We ran DFT-PBEsol on ZrO2, tetragonal, S.G. P42/nmc, 6.25% of cation sites occupied by Si (ε_xx = ε_yy = -2% referred to the polar phase's (001) plane, this phase's own lowest-energy orientation, one SQS realization, Zr30Si2O64) (remark: not checked against measurements) and found that its shortest lattice parameter of the pseudocubic cell is 4.938 Å, its intermediate pseudocubic lattice parameter is 5.095 Å and its length of the longest pseudocubic cell edge is 5.184 Å. We ran hybrid DFT (HSE06) on tetragonal (P42/nmc) Hf0.5Zr0.5O2 with Sc on 3.12% of the cation sites and Ta on 3.12% of the cation sites (stress-free, one quasi-random Hf15Zr15ScTaO64 cell) (remark: not checked against measurements) and found that its shortest lattice parameter of the pseudocubic cell is 5.062 Å, its intermediate pseudocubic lattice parameter is 5.063 Å and its length of the longest pseudocubic cell edge is 5.195 Å. When non-polar orthorhombic (Pbcn) HfO2 with Ce on 12.5% of the cation sites, with the dopants filling adjacent cation planes in turn, normal to the polar phase's a axis (stress-free, Hf28Ce4O64 cell) is calculated with r²SCAN+rVV10, the shortest lattice parameter of the pseudocubic cell is 4.987 Å, the intermediate pseudocubic lattice parameter is 5.228 Å and the length of the longest pseudocubic cell edge is 5.685 Å. When P42/nmc tetragonal HfO2 containing 6.25% indium and 6.25% tantalum on the metal sites (zero external stress, random alloy modelled by one Hf28In2Ta2O64 SQS) is calculated with r²SCAN+rVV10 (remark: not checked against measurements), the shortest lattice parameter of the pseudocubic cell is 5.056 Å, the intermediate pseudocubic lattice parameter is 5.057 Å and the length of the longest pseudocubic cell edge is 5.199 Å. We ran DFT-PBEsol on monoclinic (P21/c) ZrO2 with Ce on 6.25% of the cation sites (clamped to the polar phase's (111) plane at +2% biaxial strain, in its own lowest orientation, one quasi-random Zr30Ce2O64 cell) (remark: not checked against measurements) and found that its shortest lattice parameter of the pseudocubic cell is 4.988 Å, its intermediate pseudocubic lattice parameter is 5.139 Å and its length of the longest pseudocubic cell edge is 5.355 Å. We ran DFT (r2SCAN) on t-phase Hf0.5Zr0.5O2 (P42/nmc) with 6.25% Ga (cation-site basis) and 1.56% compensating O vacancies (O-site basis) (ε_xx = ε_yy = +1% referred to the polar phase's (111) plane, this phase's own lowest-energy orientation, one SQS realization, Hf15Zr15Ga2O63) (remark: not checked against measurements; the tetragonal cell is distorted, and is tetragonal only on average) and found that its shortest lattice parameter of the pseudocubic cell is 5.077 Å, its intermediate pseudocubic lattice parameter is 5.088 Å and its length of the longest pseudocubic cell edge is 5.218 Å. When the tetragonal (P42/nmc) phase of ZrO2 with cation-site Sc on 3.12% of cation sites and anion-site Cl on 1.56% of anion sites (zero external stress, random alloy modelled by one Zr31ScO63Cl SQS) is calculated with r²SCAN+rVV10 (remark: not checked against measurements), the shortest lattice parameter of the pseudocubic cell is 5.104 Å, the intermediate pseudocubic lattice parameter is 5.104 Å and the length of the longest pseudocubic cell edge is 5.247 Å. We ran DFT (LDA) on antipolar orthorhombic (Pbca) ZrO2 with La on 3.12% of the cation sites and Nb on 3.12% of the cation sites (stress-free, one quasi-random Zr30LaNbO64 cell) (remark: not checked against measurements) and found that its shortest lattice parameter of the pseudocubic cell is 5.003 Å, its intermediate pseudocubic lattice parameter is 5.044 Å and its length of the longest pseudocubic cell edge is 5.219 Å. We ran DFT (LDA) on antipolar orthorhombic (Pbca) ZrO2 doped with 12.5 cat.% Yb, charge-compensated by oxygen vacancies on 3.12% of the O sites (zero external stress, random alloy modelled by one Zr28Yb4O62 SQS) (remark: not checked against measurements) and found that its shortest lattice parameter of the pseudocubic cell is 5.037 Å, its intermediate pseudocubic lattice parameter is 5.074 Å and its length of the longest pseudocubic cell edge is 5.199 Å. When erbium-doped ZrO2, monoclinic P21/c polymorph, 6.25% cation-site substitution, 1.56% of O sites vacant as compensation (ε_xx = ε_yy = -2% referred to the polar phase's (001) plane, this phase's own lowest-energy orientation, one SQS realization, Zr30Er2O63) is calculated with DFT-PBEsol (remark: not checked against measurements), the shortest lattice parameter of the pseudocubic cell is 4.963 Å, the intermediate pseudocubic lattice parameter is 5.159 Å and the length of the longest pseudocubic cell edge is 5.399 Å. We ran DFT-PBEsol on barium-doped HfO2 in the polar Pca2_1 phase, Ba on 3.12% of cation sites with compensating V_O on 1.56% of O sites (ε_xx = ε_yy = +2% referred to the polar phase's (111) plane, this phase's own lowest-energy orientation, one SQS realization, Hf31BaO63) (remark: not checked against measurements) and found that its shortest lattice parameter of the pseudocubic cell is 5.063 Å, its intermediate pseudocubic lattice parameter is 5.099 Å and its length of the longest pseudocubic cell edge is 5.296 Å. When t-phase ZrO2 (P42/nmc) with 3.12% Ca (cation-site basis) and 1.56% compensating O vacancies (O-site basis) (zero external stress, random alloy modelled by one Zr31CaO63 SQS) is calculated with r²SCAN+rVV10 (remark: not checked against measurements), the shortest lattice parameter of the pseudocubic cell is 5.091 Å, the intermediate pseudocubic lattice parameter is 5.091 Å and the length of the longest pseudocubic cell edge is 5.190 Å. When barium-doped ZrO2, monoclinic P21/c polymorph, 3.12% cation-site substitution, 1.56% of O sites vacant as compensation (ε_xx = ε_yy = +3% referred to the polar phase's (111) plane, this phase's own lowest-energy orientation, one SQS realization, Zr31BaO63) is calculated with DFT-PBEsol (remark: not checked against measurements), the shortest lattice parameter of the pseudocubic cell is 4.997 Å, the intermediate pseudocubic lattice parameter is 5.172 Å and the length of the longest pseudocubic cell edge is 5.364 Å. We ran DFT (LDA) on t-phase Hf0.5Zr0.5O2 (P42/nmc) with 12.5% La (cation-site basis) and 3.12% compensating O vacancies (O-site basis) (zero external stress, random alloy modelled by one Hf14Zr14La4O62 SQS) (remark: not checked against measurements; the tetragonal cell is distorted, and is tetragonal only on average) and found that its shortest lattice parameter of the pseudocubic cell is 5.107 Å, its intermediate pseudocubic lattice parameter is 5.112 Å and its length of the longest pseudocubic cell edge is 5.122 Å. We ran DFT (r2SCAN) on P21/c HfO2 co-doped with 12.5% La and 6.25% Ge on the cation sublattice, charge-compensated by vacancies on 3.12% of O sites (zero external stress, random alloy modelled by one Hf26La4Ge2O62 SQS) (remark: not checked against measurements; the monoclinic phase is strongly distorted) and found that its shortest lattice parameter of the pseudocubic cell is 5.167 Å, its intermediate pseudocubic lattice parameter is 5.176 Å and its length of the longest pseudocubic cell edge is 5.380 Å. When tetragonal (P42/nmc) ZrO2 with Sr on 3.12% of the cation sites and compensating vacancies on 1.56% of the O sites (clamped to the polar phase's (111) plane at +1% biaxial strain, in its own lowest orientation, one quasi-random Zr31SrO63 cell) is calculated with DFT-PBEsol (remark: not checked against measurements; the tetragonal cell is distorted, and is tetragonal only on average), the shortest lattice parameter of the pseudocubic cell is 5.106 Å, the intermediate pseudocubic lattice parameter is 5.110 Å and the length of the longest pseudocubic cell edge is 5.209 Å.